First-principles data

Calculations on gaseous MnCp(CO)(NCMe) (name: (acetonitrile)(carbonyl)(cyclopentadienyl)manganese) with ωB97M-V without VV10//ωB97X-D3(BJ) (remark: not checked against measurements; a ground state's spin is unsure) yield an α_iso (static, electronic) of 20.3 Å3.
Calculations on gaseous Cr(CO)4(NMe3) (name: tetracarbonyl(trimethylamine)chromium) with ωB97M-V without VV10//ωB97X-D3(BJ) (remark: not checked against measurements) yield an α_iso (static, electronic) of 20.9 Å3.
Calculations on gaseous AsH2(hmds) (name: (bis(trimethylsilyl)amino)arsine) with ωB97M-V without VV10//ωB97X-D3(BJ) (remark: not checked against measurements) yield an α_iso (static, electronic) of 23.8 Å3.
With ωB97M-V without VV10//ωB97X-D3(BJ), we obtain for gaseous Te(OiPr)2 (name: diisopropoxotellurium) (remark: not checked against measurements) an α_iso (static, electronic) of 18.6 Å3.
With ωB97M-V without VV10//ωB97X-D3(BJ), we obtain for gaseous W(CO)4(PMe3) (name: tetracarbonyl(trimethylphosphine)tungsten) (remark: not checked against measurements) an α_iso (static, electronic) of 26.6 Å3.
Calculations on gaseous SbH(iPr)2 (name: hydridodiisopropylantimony) with ωB97M-V without VV10//ωB97X-D3(BJ) (remark: not checked against measurements) yield an α_iso (static, electronic) of 18.2 Å3.
Calculations on gaseous Ge(dmae)2 (name: bis(2-dimethylaminoethoxo)germanium) with ωB97M-V without VV10//ωB97X-D3(BJ) (remark: not checked against measurements) yield an α_iso (static, electronic) of 23.8 Å3.
Calculations on gaseous CoCp(CO)(CNMe) (name: carbonyl(cyclopentadienyl)(methyl isocyanide)cobalt) with ωB97M-V without VV10//ωB97X-D3(BJ) (remark: not checked against measurements) yield an α_iso (static, electronic) of 19.6 Å3.